Formula  Space group  Case  Theory  Result
rhombohedral MgHfO$_{3}$  R$\bar{3}$  (10$\bar{1}$1) surface plane, 13.1 Å film  HSEsol  calculated min. direct gap 5.420 eV
cubic PdCuZn$_{2}$  Fm$\bar{3}$m  -  r2SCAN  average DOS within approximately ±0.4 eV of the Fermi level 0.299 states/eV per atom